Cs35Au36 (space group P-6m2) by r2SCAN -> centre of the filled Au d states -4.25 eV